vdW-DF3-opt2 run on AgBr4 [R-3m] finished: ρ = 4.75 g/cm³, energy above the convex hull of competing phases = 36 meV per atom, electronic DOS g(E_F) = 1.24 per eV per atom
r²SCAN run on cubic Ta₂WRu [Fm-3m] finished: integrated solar absorptance A_sol of an optically flat surface = 38 %, localized surface plasmon resonance quality factor −ε_1/ε_2 at 633 nm = 0.00, optical reflectivity at a wavelength of 633 nm = 66 %, visible light transmission (VLT) at 10 nm film thickness = 10 %, absolute reflectance anisotropy between polarizations at 633 nm = 0 points, ⟨ε_2^inter⟩ (λ = 800–2500 nm) = 40.2